{"formula": "Cu", "sg": "Fm-3m, no. 225", "case": "pair of substitutional P and S atoms on the Cu sublattice, 108-site cell, d_pair = 4.44 Å, site-to-site distance 4.37 Å, 2 host neighbors in common", "xc": "r²SCAN", "d_min(S-Cu) [Å]": 2.51, "off-centre shift of sulfur relative to its lattice site [Å]": 0.05}